EuZnAl3 (No. 22) was studied in DFT-PBEsol, where its magnetization M equals 1.38 μB/atom. The (11-20) surface of MgSc2MnO6 (R-3) (10.5 Å film) was studied in DFT (LDA), where its magnetization M equals 0.30 μB/atom. A (100) film of Ir2CoZn (about 9 Å thick, with Mn for the outermost Co) was studied in DFT-PBEsol (remark: doubtful), where its magnetization M equals 0.26 μB/atom. Within DFT-r2SCAN, a (11-20)-oriented RuCo2PtAl4 surface (No. 166) (4.1 Å thick film) is found to have a magnetization M of 0.33 μB/atom.